We ran DFT (PBEsol) on monoclinic Sc2SSe2 [C2/m, No. 12] and found that its volume is 22.2 Å³ per atom.
We ran DFT (r2SCAN) on tetragonal TaCo2Ni [P4/mmm, No. 123] (remark: without LO-TO splitting) and found that its highest zone-center phonon is 277 cm⁻¹.